AM05 gives MnWPt10 (C2/m) (remark: not the ground state; doubtful: it includes the strain energy of another functional's geometry) an energy relative to the composition-weighted average of WPt5 and MnPt5 in their Cmmm forms of -13.85 meV/atom.